Within HSE06 ΔSCF on r2SCAN+rVV10 geometries, a Sn atom (in Cl2Sn; bonded to 2 Cl, and to 2 O of the surface) of the adsorbed product of the step O-H* + O-SnCl3* → (O)2SnCl2* + HCl (earlier: SnCl4 binds at O-H and loses Cl as HCl) on a-SiO₂ with OH coverage of 4.1 nm⁻² (at a coverage of 0.69/nm²) (remark: not checked against measurements; one small patch, and a learned potential made the glass; the surface is metastable, as it has a lower form; the product may have lower forms) is found to have a Sn 3d5/2 XPS peak shift in binding energy, referenced to Sn with 4 bonded Cl neighbours in SnCl₄ vapour of -0.87 eV.
Within PBEsol ΔSCF on r2SCAN+rVV10 geometries, a Sn atom (in Cl2Sn; bonded to 2 Cl, and to Co of the surface) of reacted SnCl4 (split into Cl2Sn (on Co and Si) and 2 × Cl (on Co and Si)) on bare CoSi2(111), ending in a Si-Co-Si trilayer (coverage 0.91 per nm²) (remark: not checked against measurements; other products may be lower) is found to have a XPS chemical shift of Sn 3d5/2 vs. Sn bonded to 4 Cl in SnCl₄(g) (adsorbate-free surface work function added) of -3.74 eV.
Within all-electron r2SCAN ΔSCF on r2SCAN+rVV10 geometries, a Sn atom (bonded to 4 I) of gaseous tin tetraiodide (SnI4) (isolated molecule) is found to have a core-level Sn 3d5/2 binding-energy shift (relative to Sn bonded to 4 C in gaseous SnMe4) of 2.57 eV.